DFT results

Formula, Symmetry, System, Method, Result
Zr2V2FeCo, Amm2, -, r²SCAN, mean Bader charge (Zr) 1.19 e; mean Bader charge (V) -0.09 e; mean Bader charge (Fe) -1.14 e; mean Bader charge (Co) -1.06 e
Ce2RhIr, P2_1/m, -, r²SCAN, nearest neighbours (Ce–Rh) 2.79 Å; nearest neighbours (Ce–Ir) 2.80 Å
La3Al3Sn2, Cmcm, 119Sn Mössbauer resonance, r²SCAN, isomer shift against CaSnO3 or SnO2 (Sn) 1.74 mm/s; quadrupole splitting (Sn) 0.85 mm/s; field gradient Vzz (Sn) -9.73 ×10²¹ V/m²; field gradient's asymmetry (Sn) 0.60
K2MoO3S, C2/m, -, r2SCAN + spin-orbit coupling, r2SCAN gap with the coupling 3.25 eV